A complex of a silicon-on-hafnium antisite and a silicon-on-hafnium antisite in HfSiO4 in #141 (charge +3, spin 3/2, about C1 symmetry, nucleus: Hf with 8 O at 2.04 to 2.33 Å, 4.05 Å from the atom with the most spin) was studied in HSE06, where its net spin within the atom's Voronoi cell equals -0.019 electrons, its local s-channel spin population (PAW-sphere projection) equals -0.001 electrons, its p-orbital spin population in the atom's PAW sphere equals -0.001 electrons and its atomic d spin population ρd (PAW sphere) equals -0.018 electrons.

Within r2SCAN on HSE06 geometries, Zr on Al's site next to a vacancy of Al in wurtzite AlN in P63mc (charge -1, spin 1/2, about C1 symmetry, nucleus: Zr with 5 N at 1.93 to 2.52 Å, part of the defect, 4.27 Å from the atom with the most spin) is found to have a net spin within the atom's Voronoi cell of 0.001 electrons.

A complex of a hafnium atom occupying a silicon lattice site and a zirconium atom occupying a silicon lattice site in α-quartz SiO2 in #154 (charge -1, spin 1/2, about C1 symmetry, nucleus: Si with 4 O at 1.58 to 1.63 Å, 5.16 Å from the atom with the most spin) was studied in r2SCAN on HSE06 geometries (remark: a lower, rearranged state exists), where its net spin within the atom's Voronoi cell equals 0.004 electrons.

Within HSE06, Zr on La's site in hexagonal La2O3 in P-3m1 (charge 0, spin 1/2, about Cs symmetry, nucleus: Zr with 5 O at 2.06 to 2.17 Å, part of the defect and with the most spin) (remark: this charge is never the stable one) is found to have a net spin within the atom's Voronoi cell of 0.318 electrons, a local s-channel spin population (PAW-sphere projection) of 0.029 electrons, a p-orbital spin population in the atom's PAW sphere of 0.002 electrons, an atomic d spin population ρd (PAW sphere) of 0.175 electrons and a f-orbital spin population in the atom's PAW sphere of 0.001 electrons.